First-principles data

2H-WS2 (P63/mmc) doped on the W site to Ta/(Ta + W) = 12.5% (2.3×10²¹ cm⁻³), layered bulk crystal, periodic neutral dopants, pristine r2SCAN+rVV10 cell, no SOC; HSE06 on r2SCAN+rVV10 geometries (remark: not checked against measurements); mean energy E_d − E_v of the Ta-derived d level within the conduction band 3.22 eV; bottom of the Ta d level in the conduction band, measured from the valence band maximum 3.10 eV; upper edge of the Ta d level in the conduction band relative to the VBM 3.37 eV; occupied fraction of the conduction-band tantalum d level 0.0 %; fraction of the conduction-band Ta d level localized on Ta 35 %
amorphous Si3N4 surface with 4.3 NH2 nm⁻² and 4.3 NH nm⁻², reaction [C5H7O2]* + Ru(cymene)(chd) → [C5H7O2]Ru(cymene)* + chd (Ru(cymene)(chd) = (1,3-cyclohexadiene)(p-cymene)ruthenium) at a full inhibitor layer of acetylacetone (enol) (bound by Hacac + NH2* → C5H7O2* + NH3; 3.4 per nm²), supercell area 1.16 nm², p_gas = 10 Pa; transition-state theory on optB88-vdW//r2SCAN+rVV10 (remark: not checked against measurements; its edge-sharing tetrahedra may be unusually reactive; no saddle was found; one patch of a glass that a learned potential made; the products lie above the transition state; the slab has a lower form; with estimated vibrations); log10 of the net rate per site in s⁻¹ at 150 °C, for this reaction in the absence of competing ones -21.9; log10 of the net rate per site in s⁻¹ at 250 °C, for this reaction in the absence of competing ones -17.8; log10 of the net rate per site in s⁻¹ at 350 °C, for this reaction in the absence of competing ones -14.9
α-SiO2(0001) (quartz) with 9.7 geminal Si–OH groups per nm², O atom (bonded to O and Si of the surface) of adsorbed atomic O, areal coverage of 0.70 per square nanometer; r2SCAN ΔSCF on r2SCAN+rVV10 geometries (remark: its lab check passed, but had no case like this; at best metastable, as a reacted form is lower; a bond of the surface opens); initial-state contribution to the substrate-referenced oxygen 1s binding-energy shift 1.31 eV
zinc-blende Ge0.5Si0.5 (space group F-43m), Sb substituting for Si, ordered cell, defect charge +1, defect density 1e20 cm⁻³, scattering by free carriers not included; HSE06 (partly with r2SCAN force constants) + T-matrix and Boltzmann transport (remark: the same calculation in r2SCAN missed its lab check on dopants that give free carriers; the real, disordered material conducts heat much less well); reduction in lattice thermal conductivity at 300 K 58 %; defect contribution to the thermal resistivity at 300 K 10 m K/kW
nitrogen substituting for oxygen in amorphous indium gallium zinc oxide (In:Ga:Zn = 1:2:1), O site, d(O–Zn) = 1.93, 1.94, 2.01 Å and d(O–Ga) = 2.02 Å in the defect-free cell; HSE06 (relaxed in HSE06) (remark: a learned potential made the glass; not checked against measurements, and a related check on crystals missed; one site in one model); trap depth E_c − E_t (+1/0) 1.00 eV; trap depth E_c − E_t (0/−1) 0.85 eV; trap level E_t − E_v (+1/−1) 1.69 eV; trap level E_t − E_v (+1/0) 1.61 eV; trap level E_t − E_v (0/−1) 1.76 eV
bare ruthenium(0001), reaction Si(nBu)(OH)3 → C4H11O3Si* + H* (by C-H scission; Si(nBu)(OH)3 = butyltrihydroxysilane), surface cell area 1.01 nm²; optB88-vdW//r2SCAN+rVV10 (remark: not checked against measurements); reaction energy before product desorption, relative to the separated reactants, with the surface annealed -1.62 eV
amorphous ternary oxide containing gallium and zinc in a mole ratio of 1 to 5, Ga atom (neighbours O at 1.84, 1.85 and 1.85 Å; nearest metal Zn at 3.13 Å; 1.65 Å from the defect) with the most spin in its sphere at an O vacancy (charge +1; the missing O was bonded to 2 Ga and 1 Zn; nearest metals Ga at 1.6 Å, Ga at 1.9 Å, Zn at 2.2 Å, Zn at 3.0 Å and Zn at 3.4 Å); r²SCAN (remark: a learned potential made the glass; the structure isn't a minimum in HSE06; this form is never the stable one in HSE06); s-projected atomic spin population (PAW sphere) 0.056 electrons; l = 1 projected spin population in the atom's PAW augmentation sphere 0.086 electrons; local d spin magnetization in the PAW sphere 0.011 electrons
H_i in a-In-Ga-Zn-O (In:Ga:Zn = 3:1:1), simulation cell of 168 atoms, sample ID 1; DD-PBE0 (remark: a learned potential made the glass; the activation energy is too high, to judge by measurements); percolation barrier for migration, referenced to the deepest site, charge +1 1.31 eV